First-principles data

ωB97M-V//ωB97X-D3(BJ) run on gaseous AlCl(OH2), name: aquachloroaluminium (remark: not checked against measurements) finished: vertical ionisation energy (VIE) = 8.44 eV, adiabatic ionisation energy = 7.71 eV, AEA (anion consists of loosely bound fragments) = 0.07 eV, anion vertical detachment energy (anion consists of loosely bound fragments) = 0.51 eV
r2SCAN-D4//ωB97X-D3(BJ) run on gaseous ZrCl2(NMe2)2, name: dichlorobis(dimethylamido)zirconium (remark: not checked against measurements) finished: vertical ionisation energy (VIE) = 8.15 eV, adiabatic ionisation energy = 7.51 eV, adiabatic electron affinity Eea = 0.54 eV, VDE (anion) = 1.09 eV
ωB97M-V//ωB97X-D3(BJ) run on gaseous TiCp(NH2)2, name: diamido(cyclopentadienyl)titanium (remark: not checked against measurements) finished: vertical ionisation energy (VIE) = 6.46 eV, adiabatic ionisation energy = 6.36 eV, adiabatic electron affinity Eea = 0.00 eV, VDE (anion) = 0.32 eV
r2SCAN-D4//ωB97X-D3(BJ) run on gaseous RuH(PF3), name: hydrido(trifluorophosphine)ruthenium (remark: not checked against measurements) finished: vertical ionisation energy (VIE) = 8.11 eV, adiabatic ionisation energy = 7.85 eV, vertical electron affinity (VEA) = 0.95 eV
r2SCAN-D4//ωB97X-D3(BJ) run on gaseous GeCl(NMe2)2, name: chlorobis(dimethylamido)germanium (remark: not checked against measurements) finished: vertical ionisation energy (VIE) = 7.43 eV, adiabatic ionisation energy = 6.57 eV, vertical electron affinity (VEA) = 1.45 eV, adiabatic electron affinity Eea = 2.29 eV, VDE (anion) = 2.55 eV
PBE0-D3(BJ)//ωB97X-D3(BJ) run on gaseous PdI, name: palladium monoiodide (remark: not checked against measurements; includes a large, rough spin-orbit shift) finished: vertical ionisation energy (VIE) = 8.68 eV, adiabatic electron affinity Eea = 2.14 eV
ωB97M-V//ωB97X-D3(BJ) run on gaseous GaBr3, name: gallium tribromide finished: vertical ionisation energy (VIE) = 10.94 eV
B2GP-PLYP-D3(BJ)//ωB97X-D3(BJ) run on gaseous SbO2, name: antimony dioxide (remark: not checked against measurements) finished: vertical ionisation energy (VIE) = 10.56 eV, vertical electron affinity (VEA) = 3.43 eV, adiabatic electron affinity Eea = 3.64 eV, VDE (anion) = 3.63 eV
CCSD(T)//ωB97X-D3(BJ) run on gaseous InCl2(NH2), name: amidodichloroindium (remark: not checked against measurements) finished: vertical ionisation energy (VIE) = 10.27 eV, adiabatic ionisation energy = 9.42 eV, vertical electron affinity (VEA) = 0.56 eV, adiabatic electron affinity Eea = 1.75 eV, VDE (anion) = 3.01 eV
ωB97M-V//ωB97X-D3(BJ) run on gaseous BMe3(PH3), name: trimethyl(phosphine)boron (remark: not checked against measurements) finished: vertical ionisation energy (VIE) = 9.85 eV, adiabatic ionisation energy = 8.71 eV
B2GP-PLYP-D3(BJ)//ωB97X-D3(BJ) run on gaseous SnS2, name: tin disulfide (remark: not checked against measurements; spin-contaminated) finished: vertical ionisation energy (VIE) = 9.66 eV
r2SCAN-D4//ωB97X-D3(BJ) run on gaseous styrene (remark: this method's mean absolute error is over its lab check's limit) finished: vertical ionisation energy (VIE) = 8.25 eV
CCSD(T)//ωB97X-D3(BJ) run on gaseous PHF2, name: difluorophosphine finished: vertical ionisation energy (VIE) = 11.01 eV
PBE0-D3(BJ)//ωB97X-D3(BJ) run on gaseous RhCl2, name: rhodium dichloride (remark: not checked against measurements) finished: vertical ionisation energy (VIE) = 10.00 eV, vertical electron affinity (VEA) = 3.08 eV, adiabatic electron affinity Eea = 3.18 eV, VDE (anion) = 3.33 eV
r2SCAN-D4//ωB97X-D3(BJ) run on gaseous SiH2=NH, name: silanimine (remark: this method's mean absolute error is over its lab check's limit) finished: vertical ionisation energy (VIE) = 9.79 eV, adiabatic electron affinity Eea = 0.61 eV
ωB97M-V//ωB97X-D3(BJ) run on gaseous CoBr, name: cobalt monobromide (remark: not checked against measurements; not a one-electron transition, so may not be a spectrum's first strong band) finished: vertical ionisation energy (VIE) = 8.67 eV
CCSD(T)//ωB97X-D3(BJ) run on gaseous CrF3, name: chromium trifluoride (remark: not checked against measurements; a large triples correction) finished: vertical ionisation energy (VIE) = 11.71 eV, adiabatic ionisation energy = 11.49 eV
CCSD(T)//ωB97X-D3(BJ) run on gaseous WF6, name: tungsten hexafluoride (remark: not checked against measurements; a large triples correction) finished: vertical ionisation energy (VIE) = 15.56 eV
r2SCAN-D4//ωB97X-D3(BJ) run on gaseous TeF4, name: tellurium tetrafluoride (remark: not checked against measurements) finished: vertical ionisation energy (VIE) = 12.35 eV, adiabatic ionisation energy = 11.94 eV, vertical electron affinity (VEA) = 0.85 eV, VDE (anion) = 3.98 eV
PBE0-D3(BJ)//ωB97X-D3(BJ) run on gaseous MoCp(OH), name: (cyclopentadienyl)(hydroxo)molybdenum (remark: not checked against measurements) finished: vertical ionisation energy (VIE) = 6.23 eV, adiabatic ionisation energy = 6.07 eV, vertical electron affinity (VEA) = 0.15 eV, adiabatic electron affinity Eea = 0.19 eV, VDE (anion) = 0.19 eV
CCSD(T)//ωB97X-D3(BJ) run on gaseous Cu(NMe2), name: (dimethylamido)copper (remark: not checked against measurements) finished: vertical ionisation energy (VIE) = 7.08 eV, vertical electron affinity (VEA) = 0.78 eV, adiabatic electron affinity Eea = 0.83 eV, VDE (anion) = 0.96 eV
B2GP-PLYP-D3(BJ)//ωB97X-D3(BJ) run on gaseous WO2(NMe2)2, name: bis(dimethylamido)dioxotungsten (remark: not checked against measurements; spin-contaminated) finished: vertical ionisation energy (VIE) = 8.37 eV
PBE0-D3(BJ)//ωB97X-D3(BJ) run on gaseous Ru(CO)4, name: tetracarbonylruthenium (remark: not checked against measurements) finished: vertical ionisation energy (VIE) = 8.32 eV, adiabatic ionisation energy = 7.47 eV, vertical electron affinity (VEA) = 1.49 eV, adiabatic electron affinity Eea = 1.93 eV, VDE (anion) = 2.38 eV
B2GP-PLYP-D3(BJ)//ωB97X-D3(BJ) run on gaseous MoO(Me-amd)2, name: bis(N,N'-dimethylacetamidinato)oxomolybdenum (remark: not checked against measurements) finished: vertical ionisation energy (VIE) = 5.65 eV, adiabatic ionisation energy = 5.52 eV
PBE0-D3(BJ)//ωB97X-D3(BJ) run on gaseous Sn(iPr)(NMe2)2, name: bis(dimethylamido)(isopropyl)tin (remark: not checked against measurements) finished: vertical ionisation energy (VIE) = 6.41 eV, adiabatic ionisation energy = 5.96 eV, vertical electron affinity (VEA) = 1.19 eV, adiabatic electron affinity Eea = 1.87 eV, VDE (anion) = 2.16 eV
PBE0-D3(BJ)//ωB97X-D3(BJ) run on gaseous OsO2Cl2, name: dichlorodioxoosmium (remark: not checked against measurements) finished: vertical ionisation energy (VIE) = 9.93 eV, adiabatic ionisation energy = 9.60 eV, vertical electron affinity (VEA) = 2.39 eV, adiabatic electron affinity Eea = 2.82 eV, VDE (anion) = 3.14 eV
B2GP-PLYP-D3(BJ)//ωB97X-D3(BJ) run on gaseous SiF(OMe)3, name: fluorotrimethoxysilane (remark: not checked against measurements) finished: vertical ionisation energy (VIE) = 11.18 eV, adiabatic ionisation energy = 10.11 eV
CCSD(T)//ωB97X-D3(BJ) run on gaseous Si2H5Cl, name: chlorodisilane finished: vertical ionisation energy (VIE) = 10.50 eV, adiabatic ionisation energy = 9.57 eV, adiabatic electron affinity Eea = 0.10 eV
B2GP-PLYP-D3(BJ)//ωB97X-D3(BJ) run on gaseous WBr4, name: tungsten tetrabromide (remark: not checked against measurements) finished: vertical ionisation energy (VIE) = 7.71 eV, adiabatic ionisation energy = 7.59 eV, vertical electron affinity (VEA) = 1.64 eV, adiabatic electron affinity Eea = 2.17 eV, VDE (anion) = 2.67 eV
ωB97M-V//ωB97X-D3(BJ) run on gaseous SnH2Me, name: dihydrido(methyl)tin (remark: not checked against measurements) finished: vertical ionisation energy (VIE) = 7.88 eV, adiabatic ionisation energy = 7.07 eV, vertical electron affinity (VEA) = 1.09 eV, adiabatic electron affinity Eea = 1.70 eV, VDE (anion) = 2.13 eV
B2GP-PLYP-D3(BJ)//ωB97X-D3(BJ) run on gaseous GaBr2, name: gallium dibromide (remark: not checked against measurements) finished: vertical ionisation energy (VIE) = 8.81 eV, adiabatic ionisation energy = 7.78 eV, vertical electron affinity (VEA) = 2.41 eV, adiabatic electron affinity Eea = 3.07 eV, VDE (anion) = 3.59 eV
r2SCAN-D4//ωB97X-D3(BJ) run on gaseous CoF2(NH2), name: amidodifluorocobalt (remark: not checked against measurements) finished: vertical ionisation energy (VIE) = 10.13 eV, vertical electron affinity (VEA) = 1.88 eV